low-density amorphous structure of InGaZnO4 at 4.75 grams per cubic centimetre, O atom (bonded to 2 Ga and 1 Zn; 3.08 Å from the defect) at interstitial H (charge -1; as a hydroxyl; nearest metals Zn at 2.3 Å, Ga at 2.3 Å, In at 2.6 Å, In at 2.8 Å and In at 2.8 Å) | HSE06 on r2SCAN geometries (remark: such values missed their lab check; a learned potential made the glass; it may ionize in a larger cell; metals trap two of the electrons, and in HSE06 such forms are almost never as stable as charge +1; includes a lasting rearrangement of the glass) | ¹⁷O quadrupolar coupling constant C_Q 6.32 MHz
amorphous indium gallium zinc oxide with an atomic ratio of In:Ga:Zn = 1:3:2, O atom (bonded to 2 In and 1 Ga; 2.57 Å from the defect) at an O vacancy (charge +2; the missing O was bonded to 1 In and 2 Ga; nearest metals Ga at 2.3 Å, In at 2.3 Å, Ga at 2.8 Å, Ga at 3.2 Å and Ga at 3.2 Å) | LAK on r2SCAN geometries (remark: such values missed their lab check; a learned potential made the glass) | ¹⁷O quadrupolar coupling constant C_Q 6.17 MHz